Simulation summary

hydroxylated m-ZrO2(-111) slab with 4.5 bridge-bonded OH per nm² of surface, surface Zr atom (bonded to 6 O, and to O of the adsorbate; 1.8 Å below the adsorbate-free surface's top heavy atom) beside intact adsorbed MoO2Cl2, surface coverage 0.75 nm⁻² by PBEsol ΔSCF on r2SCAN+rVV10 geometries (remark: its lab check passed, but had no case like this; a bond of the surface opens; less sure for a transition metal in a compound) => ΔE_B(Zr 3d5/2) relative to the substrate line 0.11 eV